amorphous Si3N4 with 4.3 F and 4.3 NH per nm², reaction Mo(CO)6 → MoC6O6* (in which the surface's Si-N bond parts), 1.16 nm² cell, gas at 10 Pa by transition-state theory on optB88-vdW//r2SCAN+rVV10 (remark: r2SCAN+rVV10 missed its lab check on sticking probabilities; its edge-sharing tetrahedra may be unusually reactive; one patch of a glass that a learned potential made; the slab has a lower form; with estimated vibrations) → common logarithm of the forward reaction rate coefficient (per second, from the adsorbed state) at 250 °C -6.8
Ru(0001) (clean surface), reaction [C2H3O2]* + HfCp(NMe2)3 → NMe2* + [C2H3O2]Hf(C5H5)(NMe2)2* (HfCp(NMe2)3 = (cyclopentadienyl)tris(dimethylamido)hafnium) at a full inhibitor layer of acetic acid (bound by AcOH → C2H3O2* + ½ H2; 7.6 per nm²), less one molecule per cell,, surface cell area 1.57 nm², p = 10 Pa by transition-state theory on optB88-vdW//r2SCAN+rVV10 (remark: not checked against measurements; from a constrained structure, not a true saddle; with estimated vibrations) → common logarithm of the forward reaction rate coefficient (per second, from the adsorbed state) at 250 °C -29.4
amorphous Ta2O5 with 4.7 OH/nm², reaction O-H* + MoO2Cl2 → O-MoOCl2(OH)* at a full inhibitor layer of bis(dimethylamino)dimethylsilane (bound by SiMe2(NMe2)2 + H* → SiC4H12N* + C2H7N; 3.1 per nm²), less one molecule per cell,, surface cell area 1.27 nm², p = 10 Pa by transition-state theory on optB88-vdW//r2SCAN+rVV10 (remark: not checked against measurements; one patch of a glass that a learned potential made; other bonds change too; the slab has a lower form; with estimated vibrations) → common logarithm of the forward reaction rate coefficient (per second, from the adsorbed state) at 400 °C 7.4
Cu(111) (clean surface), reaction AlMe2(OiPr) → AlMe(OiPr)* + Me* (AlMe2(OiPr) = isopropoxodimethylaluminium) at a full inhibitor layer of acetylacetone (enol) (bound by Hacac → C5H7O2* + ½ H2; 2.7 per nm²), surface cell area 1.48 nm², p = 10 Pa by transition-state theory on optB88-vdW//r2SCAN+rVV10 (remark: not checked against measurements; from a constrained structure, not a true saddle; the inhibitors move aside, over an unknown barrier; the top may be a constrained point on the way into the layer; with estimated vibrations) → common logarithm of the forward reaction rate coefficient (per second, from the adsorbed state) at 250 °C 0.6
amorphous HfO2 with 6.7 OH/nm², reaction O-[C5H13O2Si]* + Hf(NMe2)4 → O-Hf(NMe2)3* + [C5H13O2Si]NMe2* (Hf(NMe2)4 = tetrakis(dimethylamido)hafnium) at a full inhibitor layer of trimethoxy(propyl)silane (bound by Si(nPr)(OMe)3 + H* → SiC5H13O2* + CH4O; 2.5 per nm²), less one molecule per cell,, surface cell area 1.19 nm², p = 10 Pa by transition-state theory on HSE06-D3(BJ)//r2SCAN+rVV10 (remark: not checked against measurements; from a constrained structure, not a true saddle; one patch of a glass that a learned potential made; the true top may be higher; with estimated vibrations) → common logarithm of the forward reaction rate coefficient (per second, from the adsorbed state) at 250 °C -8.6
amorphous Al2O3 with 7.2 OH/nm², reaction Mo(C6H6)2 → Mo(C6H6)* + C6H6 at a full inhibitor layer of aniline (bound by aniline + OH* → C6H6N* + H2O; 4.5 per nm²), less one molecule per cell,, surface cell area 1.11 nm², p = 10 Pa by transition-state theory on HSE06-D3(BJ)//r2SCAN+rVV10 (remark: not checked against measurements; from a constrained structure, not a true saddle; one patch of a glass that a learned potential made; the constraint may raise the top; the slab has a lower form; with estimated vibrations) → common logarithm of the forward reaction rate coefficient (per second, from the adsorbed state) at 250 °C -34.3
Mo(110) (clean surface), reaction [C4H9S]* + SiH2(NEt2)2 → NEt2* + [C4H9S]SiH2(NEt2) (SiH2(NEt2)2 = bis(diethylamino)silane) at a full inhibitor layer of butanethiol (bound by BuSH → C4H9S* + ½ H2; 5.9 per nm²), less one molecule per cell,, surface cell area 1.54 nm², p = 10 Pa by transition-state theory on optB88-vdW//r2SCAN+rVV10 (remark: not checked against measurements; from a constrained structure, not a true saddle; with estimated vibrations) → common logarithm of the forward reaction rate coefficient (per second, from the adsorbed state) at 250 °C -36.8
amorphous SiO2 with 4.1 Si-CH3 per nm², reaction Ru(tmm)(CO)3 → RuC7H6O3(CH3)* (in which the surface's Si-C bond parts, with what it took from the surface in brackets; Ru(tmm)(CO)3 = tricarbonyl(trimethylenemethane)ruthenium), 1.45 nm² cell, gas at 10 Pa by transition-state theory on ωB97M-V//r2SCAN+rVV10 (remark: r2SCAN+rVV10 missed its lab check on sticking probabilities; may include the release of crowding strain; one patch of a glass that a learned potential made; the saddle may be that of another motion; the slab may have a lower form; with estimated vibrations) → common logarithm of the forward reaction rate coefficient (per second, from the adsorbed state) at 250 °C -22.1
bare W(110), reaction Ru(EtCp)2 → Ru(EtCp)* + EtCp* (Ru(EtCp)2 = bis(ethylcyclopentadienyl)ruthenium) at a full inhibitor layer of butylphosphonic acid (bound by BuPO3H2 → PC4H10O3* + ½ H2; 5.4 per nm²), 1.48 nm² cell, gas at 10 Pa by transition-state theory on optB88-vdW//r2SCAN+rVV10 (remark: not checked against measurements; a surface atom is drawn up, over an unknown barrier; from a constrained structure, not a true saddle; its electronic state is in doubt; with estimated vibrations) → common logarithm of the forward reaction rate coefficient (per second, from the adsorbed state) at 250 °C -74.8
amorphous TiO2 with 4.1 OH/nm², reaction [C5H7O2]* + Hf(NMe2)4 → NMe2* + [C5H7O2]Hf(NMe2)3* (Hf(NMe2)4 = tetrakis(dimethylamido)hafnium) at a full inhibitor layer of acetylacetone (enol) (bound by Hacac + OH* → C5H7O2* + H2O; 2.0 per nm²), less one molecule per cell,, surface cell area 1.46 nm², p = 10 Pa by transition-state theory on optB88-vdW//r2SCAN+rVV10 (remark: not checked against measurements; from a constrained structure, not a true saddle; one patch of a glass that a learned potential made; with estimated vibrations) → common logarithm of the forward reaction rate coefficient (per second, from the adsorbed state) at 250 °C -0.3
amorphous MoO3 with 4.1 × 10¹⁴ OH/cm² (model of Mo native oxide), reaction Ru(dmbd)(CO)3 → C9H9O3Ru* + H* (by C-H scission; Ru(dmbd)(CO)3 = tricarbonyl(2,3-dimethylbutadiene)ruthenium), surface cell area 1.46 nm², p = 10 Pa by transition-state theory on rev-vdW-DF2//r2SCAN+rVV10 (remark: this method missed its lab check on sticking probabilities; an electron probably moves on adsorption; from a constrained structure, not a true saddle; one patch of a glass that a learned potential made; with estimated vibrations) → common logarithm of the forward reaction rate coefficient (per second, from the adsorbed state) at 250 °C -0.1
OH-terminated a-WO3 (4.1 OH/nm²) as a model for tungsten native oxide, reaction O-H* + Hf(NMe2)4 → O-Hf(NMe2)3* + HNMe2 (with further changes of bonds; Hf(NMe2)4 = tetrakis(dimethylamido)hafnium), surface cell area 1.46 nm², p = 10 Pa by transition-state theory on HSE06-D3(BJ)//r2SCAN+rVV10 (remark: r2SCAN+rVV10 missed its lab check on sticking probabilities; an upper limit; from a constrained structure, not a true saddle; one patch of a glass that a learned potential made; with estimated vibrations) → common logarithm of the forward reaction rate coefficient (per second, from the adsorbed state) at 250 °C 6.7
clean TiN(100), reaction [C4H12NSi]* + Mo(NtBu)2(NMe2)2 → NMe2* + [C4H12NSi]Mo(NtBu)2(NMe2)* (Mo(NtBu)2(NMe2)2 = bis(tert-butylimido)bis(dimethylamido)molybdenum) at a full inhibitor layer of bis(dimethylamino)dimethylsilane (bound by SiMe2(NMe2)2 → SiC4H12N* + C2H6N*; 1.1 per nm²), surface cell area 1.78 nm², p = 10 Pa by transition-state theory on optB88-vdW//r2SCAN+rVV10 (remark: not checked against measurements; its electronic state is in doubt; with estimated vibrations) → common logarithm of the forward reaction rate coefficient (per second, from the adsorbed state) at 250 °C -18.2
H/Si(100)-(2×1) at one H per dimer atom, reaction Si-H* + HfCl4 → Si-Cl* + HfHCl3 at a full inhibitor layer of butylphosphonic acid (bound by BuPO3H2 + H* → PC4H10O3* + H2; 5.1 per nm²), less one molecule per cell,, surface cell area 1.18 nm², p = 10 Pa by transition-state theory on HSE06-D3(BJ)//r2SCAN+rVV10 (remark: not checked against measurements; with estimated vibrations) → common logarithm of the forward reaction rate coefficient (per second, from the adsorbed state) at 250 °C -3.3